DFT results

Formula  Space group  Case  Functional  Electronic DOS in a window of about ±0.4 eV centered on the Fermi energy [states/eV per atom]
trigonal NiBiTe (nickel bismuth telluride)  P3m1  -  r2SCAN meta-GGA  0.421
Hf5C4N  C2/m  neutral Hf vacancy (next to 4 C and 2 N), 30-atom cell  HSE06 hybrid DFT  0.176